formula	case	functional	remark	minimum O-Ti distance between adsorbate O and surface Ti [angstrom]
MoOCl4 adsorbed on TiN(111), with a full layer of O in the places of the next N, and H on one O in three	coverage 1.08 per nm², intact	rev-vdW-DF2	an idealized termination; a bond of the surface opens	1.97